Compound	Case	Functional	Remark	Binding-energy offset of the N 1s photoemission line from that of N bonded to one Hf and 2 C in Hf(NMeEt)4 gas [eV]	Initial-state contribution to the N 1s core-level shift relative to N bonded to 2 C and Hf in gas-phase Hf(NEtMe)4 [eV]	N 1s core-level shift (final-state part only) vs. N bonded to 2 C and Hf in gas-phase tetrakis(ethylmethylamino)hafnium [eV]
low-cristobalite SiO2 (101) facet terminated by single silanols at 4.9/nm²	N atom (in C9H23HfN2O; bonded to 2 C and Hf; one of 2 alike) of the adsorbed product of the step O-Hf(NEtMe)3* + iPrOH → O-Hf(NEtMe)2(OiPr)* + HNEtMe (earlier: Hf(NEtMe)4 binds at O-H and loses NEtMe as HNEtMe), adsorbed at an areal density of 0.61/nm²	r2SCAN ΔSCF on r2SCAN+rVV10 geometries	not checked against measurements; the product may have lower forms	-0.12	0.34	-0.46